Computed values

With PBEsol+SOC, we obtain for C15 EuRh2 (biaxial ε∥ = -3.6%, (001) plane) a DOS within ~0.2 eV of EF of 2.434 states/eV per atom, a largest on-site spin moment of 6.352 μ_B and a maximum absolute local orbital moment of 0.665 μ_B.